Computed values

Tl2SnF2Cl4 (C2/m), +2% biaxial strain in the (001) plane by RS-DDH -> calculated bandgap energy 5.0 eV
V5Se2 (I4/mmm, tetragonal), +3% shear strain between [100] and [001] by HSE06+D3(BJ) -> calculated bandgap energy 0.0 eV
CoMn2S2O4 (Cm, monoclinic), -1.6% uniaxial strain along [010] by HISS -> calculated bandgap energy 0.0 eV
TiHf3P4 (P-6m2, hexagonal) by PBEsol -> calculated bandgap energy 0.0 eV
TaAu5 (P4/mmm), +0.75% uniaxial strain along [100] by LAK -> calculated bandgap energy 0.0 eV
Ag2S3 (Fdd2, orthorhombic) by r2SCAN -> calculated bandgap energy 1.3 eV
Mn2CuSe4 (Fd-3m, cubic), spins up-up-down-down by LDA -> calculated bandgap energy 0.0 eV
Hg2Zn3MgTe6 (C2, monoclinic), -0.8% biaxial strain in the (001) plane by revM11 -> calculated bandgap energy 5.6 eV